- β-Si$_3$N$_4$(0001) surface with 6.0 NH$_2$/nm² and 6.0 NH/nm², reaction N-AlMe2* + NH3 → N-AlMe(NH2)* + CH4 (co-reactant's ligand exchange; following N-H* + AlMe3 → N-AlMe2* + CH4; the grafted Al is bonded to one N and two NH2 of the surface), 1.50 nm² surface cell: r2SCAN+rVV10 d_Al-N (new bond, final state) 1.86 Å
- clean (2×2)-reconstructed GaN(000$\bar{1}$) with gallium adatoms, reaction AlCl3(g) → AlCl2* + Cl* (dissociative adsorption; AlCl2 goes to the N rest atom and Cl to the Ga adatom) at an adatom and the nearest rest atom (bare Ga and bare N), 1.05 nm² surface cell: r2SCAN+rVV10 d_Al-N (new bond, final state) 1.90 Å, d_Cl-Ga (new bond, final state) 2.13 Å